Simulation summary

We ran collision-limit rate theory on ωB97M-V//ωB97X-D3(BJ) on the gas-phase protolysis ScBrF2 + HF → ScF3 + HBr (remark: this method missed its lab check on rates; no saddle was found, and the real rate may be far lower) and found that its upper bound on log10(reaction probability per collision) at 400 °C (high-pressure limit) is -0.1.